DFT results

When MoCoP (P-62m) is calculated with r2SCAN, the cell volume per atom is 12.0 Å³ per atom.

We ran r2SCAN+rVV10 on Na₂Al₂Se₃S (C2) and found that its effective mass of holes in a direction inclined at 24° to [101] is 0.84 mₑ, its effective mass of holes in a direction inclined at 11° to [10−1] is 1.3 mₑ and its b-axis hole mass mh,b is 1.8 mₑ.